Formula, Symmetry, Theory, Result
BaAu4In4, P42/nmc, r²SCAN, minimum Au–In interatomic distance 2.77 Å; minimum Ba–Au interatomic distance 3.69 Å
Hf5IrZn4, P4/mmm, r²SCAN, R at λ = 450 nm 53 %; R at λ = 550 nm 57 %; R at λ = 633 nm 57 %; R at λ = 650 nm 57 %
As2OSrTi2, P4/mmm, r²SCAN, magnetic moment per atom 0.0 μ_B/atom
Ag2F4Na, I41/amd, r²SCAN, solar-weighted absorptance of an optically thick sample 87 %; visible light transmittance of a 10 nm film 96 %; spectral width of the hyperbolic regime 0.66 eV; mean imaginary part of the interband dielectric function from 800 to 2500 nm 0.37
CuRbSe2Zn, Cmme, r2SCAN+rVV10 shifted to the HSE06 gap, RI (long-wavelength limit) 2.27; high-frequency dielectric constant ε∞ 5.14; refractive index at 589 nm 2.39; zero-frequency electronic birefringence Δn(0) 0.085; Δn(589 nm) 0.126; Abbe coefficient 14
Hf3InTc2, P4/mmm, r²SCAN, ρλ figure of merit along the worst transport axis 36.6 ×10⁻¹⁶ Ω m²
AgNa3O6Sn2, C2/m, r²SCAN, me* along a 0.29 mₑ; me* along b 0.30 mₑ; conduction-band effective mass normal to the (001) plane 0.39 mₑ
RbKSnS3, P-1, r2SCAN+rVV10, me* at 12° from [10−1] 0.43 mₑ; effective electron mass at 19° to the b* axis 0.51 mₑ; me* at 9° from [111] 0.59 mₑ
Rb2Mg3S4, Ibam, r2SCAN+rVV10, computed bandgap energy 3.8 eV
AlCl6MgTl, P312, r2SCAN+rVV10, ΔEf -1.8 eV/atom
InPdY, Pnma, r²SCAN, unscreened free-carrier plasma energy ħω_p 3.60 eV; unscreened plasma energy (minimum over polarisation directions) 2.96 eV; lowest plasmon energy 12.23 eV; quasi-static Q_LSPR (−ε1/ε2) at 633 nm 0.17; solar-weighted absorptance of an optically thick sample 41 %; visible light transmittance of a 10 nm film 28 %
AgAu2Pt, P4/mmm, r²SCAN, unscreened free-carrier plasma energy ħω_p 6.77 eV; unscreened plasma energy (minimum over polarisation directions) 6.71 eV; lowest plasmon energy 22.02 eV; quasi-static Q_LSPR (−ε1/ε2) at 633 nm 0.49; solar-weighted absorptance of an optically thick sample 34 %; visible light transmittance of a 10 nm film 30 %